Simulation summary

Within r2SCAN, Ti$_4$AlCN$_2$ (P6$_3$/mmc, #194) is found to have a N 2p orbital occupancy per atom of 4.1 and a nitrogen 2p band centre (filled states only, Fermi level at zero) of -5.26 eV.

Within r2SCAN, Ru$_4$PdGa$_5$ (P4/mmm, #123) is found to have a Ga 4p orbital occupancy per atom of 2.0 and a gallium 4p band centre (filled states only, Fermi level at zero) of -4.13 eV.